Simulation summary

DD-r²SCAN gives the Y–Li complex (Y(Al)–Li(Al)) in wurtzite aluminum nitride (#186) (in its lowest form at each charge) (remark: not checked against measurements) a lowest principal value of the elastic dipole (positive if it expands the crystal) (charge -2, Fermi level at the valence band top) of 0.5 eV, a middle principal value of the elastic dipole (positive if it expands the crystal) (charge -2, Fermi level at the valence band top) of 34.2 eV and a highest principal value of the elastic dipole (positive if it expands the crystal) (charge -2, Fermi level at the valence band top) of 35.3 eV.
DD-r²SCAN predicts that N on C's site next to a vacancy of Si in 3C-SiC (F-43m) (in its lowest form at each charge) (remark: the spin is unsure; not checked against measurements) has a lowest principal value of the elastic dipole (positive if it expands the crystal) (charge +1, Fermi level at the valence band top) of -3.4 eV, a middle principal value of the elastic dipole (positive if it expands the crystal) (charge +1, Fermi level at the valence band top) of -2.1 eV and a highest principal value of the elastic dipole (positive if it expands the crystal) (charge +1, Fermi level at the valence band top) of 8.1 eV.
DD-r²SCAN gives Fe on Ga's site next to interstitial Li in β-Ga2O3 (C2/m) (in its lowest form at each charge) (remark: the supercell may bias an open shell's anisotropy; not checked against measurements) a lowest principal value of the elastic dipole (positive if it expands the crystal) (charge 0) of 5.6 eV, a middle principal value of the elastic dipole (positive if it expands the crystal) (charge 0) of 11.3 eV and a highest principal value of the elastic dipole (positive if it expands the crystal) (charge 0) of 16.4 eV.
hybrid DFT (HSE06) predicts that the Hf–Hf complex (Hf(La)–Hf(La)) in A-type lanthana (in its lowest form at each charge) (remark: not checked against measurements) has a lowest principal value of the elastic dipole (positive if it expands the crystal) (charge 0) of -13.6 eV, a middle principal value of the elastic dipole (positive if it expands the crystal) (charge 0) of -2.9 eV and a highest principal value of the elastic dipole (positive if it expands the crystal) (charge 0) of 1.5 eV.
DFT (r2SCAN) gives the Si–F complex (Si(Y)–F(O)) in cubic yttria (#206) (in its lowest form at each charge) (remark: not checked against measurements) a lowest principal value of the elastic dipole (positive if it expands the crystal) (charge +2, Fermi level at the valence band top) of -12.8 eV, a middle principal value of the elastic dipole (positive if it expands the crystal) (charge +2, Fermi level at the valence band top) of -11.0 eV and a highest principal value of the elastic dipole (positive if it expands the crystal) (charge +2, Fermi level at the valence band top) of -8.0 eV.
DD-r²SCAN gives Tc replacing Ge (Tc(Ge)) in rutile germania (in its lowest form at each charge) (remark: the supercell may bias an open shell's anisotropy; not checked against measurements) a lowest principal value of the elastic dipole (positive if it expands the crystal) (charge 0) of 7.4 eV, a middle principal value of the elastic dipole (positive if it expands the crystal) (charge 0) of 10.8 eV and a highest principal value of the elastic dipole (positive if it expands the crystal) (charge 0) of 15.1 eV.
hybrid DFT (HSE06) gives the Sc–N complex (Sc(Zr)–N(O)) in monoclinic zirconium dioxide (in its lowest form at each charge) (remark: the pair may not be bound; not checked against measurements) a lowest principal value of the elastic dipole (positive if it expands the crystal) (charge -2, Fermi level at the valence band top) of -1.4 eV, a middle principal value of the elastic dipole (positive if it expands the crystal) (charge -2, Fermi level at the valence band top) of 1.3 eV and a highest principal value of the elastic dipole (positive if it expands the crystal) (charge -2, Fermi level at the valence band top) of 9.1 eV.
hybrid DFT (HSE06) predicts that N on O's site next to N on O's site in Si2N2O (Cmc21) (in its lowest form at each charge) (remark: not checked against measurements) has a lowest principal value of the elastic dipole (positive if it expands the crystal) (charge +2, Fermi level at the valence band top) of 1.9 eV, a middle principal value of the elastic dipole (positive if it expands the crystal) (charge +2, Fermi level at the valence band top) of 3.0 eV and a highest principal value of the elastic dipole (positive if it expands the crystal) (charge +2, Fermi level at the valence band top) of 15.8 eV.
DD-r²SCAN predicts that N on Se's site next to a vacancy of Se in zinc-blende ZnSe (F-43m) (in its lowest form at each charge) (remark: not checked against measurements) has a lowest principal value of the elastic dipole (positive if it expands the crystal) (charge -1, Fermi level at the valence band top) of -25.4 eV, a middle principal value of the elastic dipole (positive if it expands the crystal) (charge -1, Fermi level at the valence band top) of -25.0 eV and a highest principal value of the elastic dipole (positive if it expands the crystal) (charge -1, Fermi level at the valence band top) of -15.4 eV.
hybrid DFT (HSE06) gives Ge in an interstitial position (Ge(i)) in zircon-type ZrSiO4 (in the lowest form on its migration path) (remark: a rival form or path lies close; not checked against measurements) a lowest principal value of the elastic dipole (positive if it expands the crystal) (charge 0) of 13.1 eV, a middle principal value of the elastic dipole (positive if it expands the crystal) (charge 0) of 20.7 eV and a highest principal value of the elastic dipole (positive if it expands the crystal) (charge 0) of 26.7 eV.
DD-r²SCAN gives the C–As complex (C(O)–As(Si)) in α-quartz silica (#154) (in its lowest form at each charge) (remark: not checked against measurements) a lowest principal value of the elastic dipole (positive if it expands the crystal) (charge -1, Fermi level at the valence band top) of -3.0 eV, a middle principal value of the elastic dipole (positive if it expands the crystal) (charge -1, Fermi level at the valence band top) of 6.9 eV and a highest principal value of the elastic dipole (positive if it expands the crystal) (charge -1, Fermi level at the valence band top) of 18.4 eV.
hybrid DFT (HSE06) gives Nb replacing Ga (Nb(Ga)) in zinc blende gallium phosphide (in its lowest form at each charge) (remark: the spin is unsure; not checked against measurements) a lowest principal value of the elastic dipole (positive if it expands the crystal) (charge -1, Fermi level at the valence band top) of 2.7 eV, a middle principal value of the elastic dipole (positive if it expands the crystal) (charge -1, Fermi level at the valence band top) of 2.7 eV and a highest principal value of the elastic dipole (positive if it expands the crystal) (charge -1, Fermi level at the valence band top) of 4.9 eV.
hybrid DFT (HSE06) predicts that the Y–N complex (Y(Al)–N(O)) in α-aluminum oxide (#167) (in its lowest form at each charge) (remark: the supercell may bias an open shell's anisotropy; not checked against measurements) has a lowest principal value of the elastic dipole (positive if it expands the crystal) (charge 0) of 17.9 eV, a middle principal value of the elastic dipole (positive if it expands the crystal) (charge 0) of 28.3 eV and a highest principal value of the elastic dipole (positive if it expands the crystal) (charge 0) of 28.8 eV.
hybrid DFT (HSE06) predicts that the Y–Si complex (Y(Hf)–Si(Hf)) in monoclinic hafnia (#14) (in its lowest form at each charge) (remark: not checked against measurements) has a lowest principal value of the elastic dipole (positive if it expands the crystal) (charge -1, Fermi level at the valence band top) of 6.5 eV, a middle principal value of the elastic dipole (positive if it expands the crystal) (charge -1, Fermi level at the valence band top) of 10.5 eV and a highest principal value of the elastic dipole (positive if it expands the crystal) (charge -1, Fermi level at the valence band top) of 18.7 eV.
DFT (r2SCAN) gives the N–Mg complex (N(C)–Mg(C)) in cubic diamond (carbon) (in its lowest form at each charge) a lowest principal value of the elastic dipole (positive if it expands the crystal) (charge -1, Fermi level at the valence band top) of 28.4 eV, a middle principal value of the elastic dipole (positive if it expands the crystal) (charge -1, Fermi level at the valence band top) of 29.3 eV and a highest principal value of the elastic dipole (positive if it expands the crystal) (charge -1, Fermi level at the valence band top) of 29.3 eV.
hybrid DFT (HSE06) predicts that the Hf–C complex (Hf(Si)–C(Si)) in β-silicon nitride (in its lowest form at each charge) (remark: the supercell may bias an open shell's anisotropy; not checked against measurements) has a lowest principal value of the elastic dipole (positive if it expands the crystal) (charge -1, Fermi level at the valence band top) of -1.4 eV, a middle principal value of the elastic dipole (positive if it expands the crystal) (charge -1, Fermi level at the valence band top) of 1.1 eV and a highest principal value of the elastic dipole (positive if it expands the crystal) (charge -1, Fermi level at the valence band top) of 28.8 eV.
DFT (r2SCAN) predicts that the H–Na complex (H(i)–Na(Zn)) in zinc blende ZnS (in its lowest form at each charge) (remark: the pair may not be bound; not checked against measurements) has a lowest principal value of the elastic dipole (positive if it expands the crystal) (charge -2, Fermi level at the valence band top) of 7.0 eV, a middle principal value of the elastic dipole (positive if it expands the crystal) (charge -2, Fermi level at the valence band top) of 7.1 eV and a highest principal value of the elastic dipole (positive if it expands the crystal) (charge -2, Fermi level at the valence band top) of 9.3 eV.
HSEsol predicts that the vacancy–La complex (V(Ca)–La(Ca)) in fluorite calcium fluoride (in its lowest form at each charge) (remark: the supercell may bias an open shell's anisotropy; not checked against measurements) has a lowest principal value of the elastic dipole (positive if it expands the crystal) (charge 0) of 6.4 eV, a middle principal value of the elastic dipole (positive if it expands the crystal) (charge 0) of 8.9 eV and a highest principal value of the elastic dipole (positive if it expands the crystal) (charge 0) of 10.6 eV.
DFT (r2SCAN) gives N on O's site next to Si on Al's site in rhombohedral LaAlO3 (R-3c) (in its lowest form at each charge) (remark: rough, as the host's stress is far from linear; not checked against measurements) a lowest principal value of the elastic dipole (positive if it expands the crystal) (charge 0) of -5.3 eV, a middle principal value of the elastic dipole (positive if it expands the crystal) (charge 0) of -4.3 eV and a highest principal value of the elastic dipole (positive if it expands the crystal) (charge 0) of -1.0 eV.
hybrid DFT (HSE06) predicts that Li on Zn's site next to Li on Zn's site in wurtzite ZnO (P63mc) (in its lowest form at each charge) (remark: not checked against measurements) has a lowest principal value of the elastic dipole (positive if it expands the crystal) (charge 0) of -1.1 eV, a middle principal value of the elastic dipole (positive if it expands the crystal) (charge 0) of 2.2 eV and a highest principal value of the elastic dipole (positive if it expands the crystal) (charge 0) of 5.7 eV.
HSEsol gives the Ge–Cd complex (Ge(Ga)–Cd(Ga)) in wurtzite gallium nitride (in its lowest form at each charge) (remark: not checked against measurements) a lowest principal value of the elastic dipole (positive if it expands the crystal) (charge 0) of 8.3 eV, a middle principal value of the elastic dipole (positive if it expands the crystal) (charge 0) of 8.5 eV and a highest principal value of the elastic dipole (positive if it expands the crystal) (charge 0) of 9.7 eV.
RPBE predicts that a Pt-vacancy complex (V(W)–Pt(W)) in bcc tungsten (in the lowest form on its migration path) (remark: the same calculation in PBEsol missed its lab check) has a lowest principal value of the elastic dipole (positive if it expands the crystal) of -13.7 eV, a middle principal value of the elastic dipole (positive if it expands the crystal) of -10.7 eV and a highest principal value of the elastic dipole (positive if it expands the crystal) of -10.7 eV.
DD-r²SCAN predicts that the vacancy–Sn complex (V(In)–Sn(In)) in bixbyite indium(III) oxide (#206) (in its lowest form at each charge) (remark: not checked against measurements) has a lowest principal value of the elastic dipole (positive if it expands the crystal) (charge -2, Fermi level at the valence band top) of 0.7 eV, a middle principal value of the elastic dipole (positive if it expands the crystal) (charge -2, Fermi level at the valence band top) of 2.9 eV and a highest principal value of the elastic dipole (positive if it expands the crystal) (charge -2, Fermi level at the valence band top) of 8.8 eV.
DFT (r2SCAN) gives the Y–W complex (Y(Zr)–W(Hf)) in ordered Hf0.5Zr0.5O2 (#7) (an ordered alloy, in its lowest form at each charge) (remark: the supercell may bias an open shell's anisotropy; not checked against measurements) a lowest principal value of the elastic dipole (positive if it expands the crystal) (charge -1, Fermi level at the valence band top) of 1.7 eV, a middle principal value of the elastic dipole (positive if it expands the crystal) (charge -1, Fermi level at the valence band top) of 6.3 eV and a highest principal value of the elastic dipole (positive if it expands the crystal) (charge -1, Fermi level at the valence band top) of 9.9 eV.
DFT (r2SCAN) predicts that the Se–P complex (Se(P)–P(In)) in zinc blende indium phosphide (in its lowest form at each charge) (remark: the pair may not be bound) has a lowest principal value of the elastic dipole (positive if it expands the crystal) (charge +2, Fermi level at the valence band top) of -3.4 eV, a middle principal value of the elastic dipole (positive if it expands the crystal) (charge +2, Fermi level at the valence band top) of -3.4 eV and a highest principal value of the elastic dipole (positive if it expands the crystal) (charge +2, Fermi level at the valence band top) of 7.7 eV.
hybrid DFT (HSE06) gives Fe in an interstitial position (Fe(i)) in hafnon (hafnium silicate) (in the lowest form on its migration path) (remark: the supercell may bias an open shell's anisotropy; not checked against measurements) a lowest principal value of the elastic dipole (positive if it expands the crystal) (charge 0) of 8.8 eV, a middle principal value of the elastic dipole (positive if it expands the crystal) (charge 0) of 10.6 eV and a highest principal value of the elastic dipole (positive if it expands the crystal) (charge 0) of 13.0 eV.
hybrid DFT (HSE06) predicts that Au on Si's site next to interstitial vanadium (V, which isn't a vacancy) in diamond cubic Si (Fd-3m) (in its lowest form at each charge) (remark: the spin is unsure) has a lowest principal value of the elastic dipole (positive if it expands the crystal) (charge 0) of 2.1 eV, a middle principal value of the elastic dipole (positive if it expands the crystal) (charge 0) of 5.8 eV and a highest principal value of the elastic dipole (positive if it expands the crystal) (charge 0) of 10.0 eV.
DD-r²SCAN predicts that the Zn–Nb complex (Zn(Sn)–Nb(Sn)) in rutile tin dioxide (in its lowest form at each charge) (remark: the supercell may bias an open shell's anisotropy; not checked against measurements) has a lowest principal value of the elastic dipole (positive if it expands the crystal) (charge +1, Fermi level at the valence band top) of 0.0 eV, a middle principal value of the elastic dipole (positive if it expands the crystal) (charge +1, Fermi level at the valence band top) of 0.5 eV and a highest principal value of the elastic dipole (positive if it expands the crystal) (charge +1, Fermi level at the valence band top) of 4.5 eV.
DFT (r2SCAN) predicts that Na on Cu's site in Cu2O (Pn-3m) (in its lowest form at each charge) (remark: not checked against measurements) has a lowest principal value of the elastic dipole (positive if it expands the crystal) (charge 0) of 5.5 eV, a middle principal value of the elastic dipole (positive if it expands the crystal) (charge 0) of 5.5 eV and a highest principal value of the elastic dipole (positive if it expands the crystal) (charge 0) of 7.0 eV.
DD-r²SCAN predicts that N on O's site next to interstitial H in cubic Sc2O3 (Ia-3) (in its lowest form at each charge) (remark: the pair may not be bound; not checked against measurements) has a lowest principal value of the elastic dipole (positive if it expands the crystal) (charge -2, Fermi level at the valence band top) of 6.4 eV, a middle principal value of the elastic dipole (positive if it expands the crystal) (charge -2, Fermi level at the valence band top) of 9.5 eV and a highest principal value of the elastic dipole (positive if it expands the crystal) (charge -2, Fermi level at the valence band top) of 10.9 eV.